Compound; Symmetry; System; Theory; Remark; Result
tetragonal CsYV2O6 (cesium yttrium vanadium oxide); #123; -; DFT (PBE); -; volume 11.9 Å³ per atom
tetragonal lithium hexafluoromanganate(IV) (Li2MnF6); #136; under biaxial strain of -2.4% in the (001) plane, other dimensions fixed; DFT (PBEsol); -; "largest spin moment on one atom 2.693 μB; energy relative to the unstrained cell 7.122 meV/atom; mean in-plane stress, positive in tension -3.827 GPa"
monoclinic Mg10TlIn intermetallic; #5; under biaxial strain of -3.6% in the (001) plane; DFT (PBEsol); -; volume 21.9 Å³ per atom
trigonal Zr3V3C4 (zirconium vanadium carbide); #156; -; DFT (PBEsol); doubtful; density of states within about 0.2 eV of the Fermi level 0.481 states/eV per atom
cubic KLaHfTiO6; #216; -; DFT (PBEsol); -; mean electron effective mass 0.60 electron masses
orthorhombic CdAgPO4; #63; under biaxial strain of -1.5% in the (001) plane, other dimensions fixed; DFT (PBE); -; mean electron effective mass 0.33 electron masses
hexagonal NbHfTe4 (niobium hafnium telluride); #187; -; rev-vdW-DF2; -; formation energy -0.54 eV per atom
orthorhombic CdP (cadmium phosphide); #61; -; AM05; -; calculated band gap 0.59 eV